| formula | space group | case | theory | remark | result |
|---|---|---|---|---|---|
| In<sub>6</sub>GaSb<sub>7</sub> | P1 | neutral O in an interstitial position (O<sub>i</sub>), 28-atom host supercell | r²SCAN+rVV10 | - | computed gap between the highest occupied and lowest unoccupied levels 0.187 eV |
| KNaTeBr<sub>6</sub> | P312 | neutral interstitial Br (Br<sub>i</sub>), 27-atom host supercell | HSE06+SOC | - | computed gap between the highest occupied and lowest unoccupied levels 1.900 eV; total spin magnetic moment of the cell 0.987 μ_B; max. atomic spin moment m<sub>s</sub> 0.432 μ_B; magnitude of the largest atomic orbital magnetic moment 0.025 μ_B |
| alpha-KTe | - | - | LDA | - | computed gap between the highest occupied and lowest unoccupied levels 0.065 eV |
| K<sub>2</sub>FeGeTe<sub>4</sub> | I-42m | substitutional Cr impurity at the Fe site (Cr<sub>Fe</sub>), 1 of 4 replaced | r²SCAN | doubtful: the run may have ended in a false, metastable or unconverged electronic or spin state | computed gap between the highest occupied and lowest unoccupied levels 0.000 eV |
| RbGaBr<sub>6</sub> | P1 | substitutional Te impurity at the Br site (Te<sub>Br</sub>) (site 3 of 6), 1 of 18 replaced | LDA | - | computed gap between the highest occupied and lowest unoccupied levels 0.099 eV |
| Ga7PAs6 | Cm | neutral Ga vacancy (site 6 of 7), 42-atom cell | HSE06 | - | computed gap between the highest occupied and lowest unoccupied levels 0.000 eV |
| ordered Cd<sub>0.125</sub>Zn<sub>0.875</sub>S<sub>0.75</sub>Te<sub>0.25</sub> | Cm | substitutional Bi impurity at the Te site (Bi<sub>Te</sub>) (next to 1 Cd and 3 Zn), 1 of 4 replaced | r²SCAN+D4 | - | computed gap between the highest occupied and lowest unoccupied levels 0.000 eV |
| stannite-type Cu<sub>2</sub>CdSnS<sub>4</sub> | - | - | N12-SX | - | computed gap between the highest occupied and lowest unoccupied levels 1.112 eV |